Computed values

Crystal  Space group  Theory  Calculated bandgap [eV]
copper manganese vanadium oxide CuMnVO4  Cmcm  HSE  2.4
ReOF3  P42/mnm  HSE  0.0